{"formula": "NiRhO4", "sg": "P2/m", "xc": "r²SCAN+U", "real dielectric function ε1(633 nm)": -2.7, "imaginary part of the dielectric constant at a wavelength of 633 nm": 11}